DFT results

amorphous Al₂O₃ surface with an OH density of 7.2 nm⁻², tricarbonyl(trimethylenemethane)ruthenium adsorbed on a full inhibitor layer of aniline (bound by aniline + OH* → C6H6N* + H2O; 4.5 per nm²), less one molecule per cell,, supercell area 1.11 nm², p_gas = 10 Pa by transition-state theory on optB88-vdW//r2SCAN+rVV10 (remark: not checked against measurements; one patch of a glass that a learned potential made; the slab has a lower form; with estimated vibrations) → log10 of the equilibrium fractional coverage by the intact molecule, ignoring reactions (250 °C) -8.0
clean Mo(110) surface, tetrakis(dimethylamido)hafnium adsorbed on a full inhibitor layer of acetylacetone (enol) (bound by Hacac → C5H7O2* + ½ H2; 3.3 per nm²), supercell area 1.54 nm², p_gas = 10 Pa by transition-state theory on optB88-vdW//r2SCAN+rVV10 (remark: not checked against measurements; with estimated vibrations) → log10 of the equilibrium fractional coverage by the intact molecule, ignoring reactions (250 °C) -7.1
amorphous SiO₂ surface with an OH density of 4.1 nm⁻², trimethylgallium adsorbed, supercell area 1.45 nm², p_gas = 10 Pa by transition-state theory on rev-vdW-DF2//r2SCAN+rVV10 (remark: not checked against measurements; one patch of a glass that a learned potential made; the slab has a lower form) → log10 of the equilibrium fractional coverage by the intact molecule, ignoring reactions (250 °C) -9.2
amorphous MoO₃, OH coverage 4.1 nm⁻² (native MoOx model), H2 adsorbed on a full inhibitor layer of (dimethylamino)trimethylsilane (bound by SiMe3(NMe2) + H* → SiC3H9* + C2H7N; 2.7 per nm²), supercell area 1.46 nm², p_gas = 10 Pa by transition-state theory on optB88-vdW//r2SCAN+rVV10 (remark: r2SCAN+rVV10 missed its lab check on layers' densities and losses; one patch of a glass that a learned potential made) → log10 of the equilibrium fractional coverage by the intact molecule, ignoring reactions (250 °C) -9.0
amorphous HfO₂ surface with an OH density of 6.7 nm⁻², (cyclopentadienyl)tris(dimethylamido)hafnium adsorbed on a full inhibitor layer of hexafluoroacetylacetone (enol) (bound by Hhfac + OH* → C5HO2F6* + H2O; 2.5 per nm²), less one molecule per cell,, supercell area 1.19 nm², p_gas = 10 Pa by transition-state theory on rev-vdW-DF2//r2SCAN+rVV10 (remark: not checked against measurements; one patch of a glass that a learned potential made; the reference layer relaxed to a lower form; with estimated vibrations) → log10 of the equilibrium fractional coverage by the intact molecule, ignoring reactions (250 °C) -8.3
clean Ru(0001) surface, tetrakis(ethylmethylamido)hafnium adsorbed on a full inhibitor layer of aniline (bound by aniline → C6H6N* + ½ H2; 1.9 per nm²), supercell area 1.57 nm², p_gas = 10 Pa by transition-state theory on r2SCAN+rVV10 (remark: not checked against measurements; with estimated vibrations) → log10 of the equilibrium fractional coverage by the intact molecule, ignoring reactions (250 °C) -5.9
bare Cu(111), (cyclopentadienyl)tris(dimethylamido)hafnium adsorbed on a full inhibitor layer of 3-hexyne (bound by hexyne → C6H9* + ½ H2; 2.7 per nm²), less one molecule per cell,, 1.48 nm² cell, gas at 10 Pa by transition-state theory on rev-vdW-DF2//r2SCAN+rVV10 (remark: not checked against measurements; with estimated vibrations) → log10 of the equilibrium fractional coverage by the intact molecule, ignoring reactions (250 °C) -8.0
non-crystalline Si₃N₄ with 4.3 surface NH₂ and 4.3 surface NH per square nanometer, WCl5 adsorbed, supercell area 1.16 nm², p_gas = 10 Pa by transition-state theory on rev-vdW-DF2//r2SCAN+rVV10 (remark: not checked against measurements; includes a surface proton's move; one patch of a glass that a learned potential made; the slab has a lower form) → log10 of the equilibrium fractional coverage by the intact molecule, ignoring reactions (250 °C) 0.0
clean W(110) surface, MoCl5 adsorbed on a full inhibitor layer of p-toluidine (bound by toluidine → C7H8N* + ½ H2; 2.0 per nm²), supercell area 1.48 nm², p_gas = 10 Pa by transition-state theory on r2SCAN+rVV10 (remark: not checked against measurements; each molecule is taken to wait as the bound ion; the adsorbed precursor is ionized, so this holds only at about one per cell; with estimated vibrations) → log10 of the equilibrium fractional coverage by the intact molecule, ignoring reactions (400 °C) 0.0
bare TiN(100), tricarbonyl(trimethylenemethane)ruthenium adsorbed on a full inhibitor layer of benzotriazole (bound by benzotriazole → C6H4N3* + ½ H2; 5.0 per nm²), 1.78 nm² cell, gas at 10 Pa by transition-state theory on optB88-vdW//r2SCAN+rVV10 (remark: not checked against measurements; with estimated vibrations) → log10 of the equilibrium fractional coverage by the intact molecule, ignoring reactions (250 °C) -9.7
bare WC(0001), ending in W, MoCl5 adsorbed, 0.88 nm² cell, gas at 10 Pa by transition-state theory on optB88-vdW//r2SCAN+rVV10 (remark: not checked against measurements; a lower, reacted state exists; the adsorbed molecule has a nearly broken bond) → log10 of the equilibrium fractional coverage by the intact molecule, ignoring reactions (250 °C) 0.0
bare Pnma-NiSi(010) (b < a, c), aniline adsorbed, supercell area 1.13 nm², p_gas = 10 Pa by transition-state theory on rev-vdW-DF2//r2SCAN+rVV10 (remark: not checked against measurements; the slab has a lower form) → log10 of the equilibrium fractional coverage by the intact molecule, ignoring reactions (250 °C) 0.0
clean Co(0001) surface, tetrakis(dimethylamido)hafnium adsorbed on a full inhibitor layer of acetic acid (bound by AcOH → C2H3O2* + ½ H2; 6.8 per nm²), supercell area 1.47 nm², p_gas = 10 Pa by transition-state theory on optB88-vdW//r2SCAN+rVV10 (remark: not checked against measurements; with estimated vibrations) → log10 of the equilibrium fractional coverage by the intact molecule, ignoring reactions (250 °C) -8.2